Within r²SCAN, interfacial V in the Rh(111)/Al2O3(0001) coincidence interface (alpha polymorph of Al2O3, Al-terminated) (most favorable segregation site, 1 solute per 0.75 nm², supercell with 3:1 surface cells, rotation angle 30°, in-plane strains in Al2O3 of -2.2% and -2.2%) (remark: an idealized interface, with no sites tried inside the Al2O3; the host has moments that may be an artifact) is found to have a shortest V-Rh distance from the solute of 2.58 Å, a Bader charge of the V solute of 1.32 e, a Hirshfeld magnetic moment of the V solute of 0.00 μB and a Voronoi volume of the V solute of 13.0 Å³.